Simulation summary

r2SCAN gives InBP2 in P3m1, no. 156 (+3% strain along [0001], no Poisson relaxation) a mean nearest-neighbor separation of 2.159 Å, a minimum distance from B to its nearest neighbors of 1.988 Å and a longest center-to-vertex distance in the B coordination polyhedron of 2.202 Å. r2SCAN predicts that Mg2ZrSiO6 in R3, no. 146 (with the lattice vectors of Mg2TiSiO6) has a theoretical electronic band gap of 5.5 eV. SevenNet-l3i5+D3(BJ) (machine-learned potential) predicts that In2GeSiO7 in Cm (+0.75% uniaxial strain along [100]) has a volume per atom of 13 Å³ per atom. PET-OMAD-S+D3(BJ) (machine-learned potential) gives MgZn2S2Se in P3m1, no. 156 (+1.5% (0001) biaxial strain) a strain energy per atom of 3.661 meV/atom and a half-trace of the in-plane stress tensor (compression negative) of 1.874 GPa.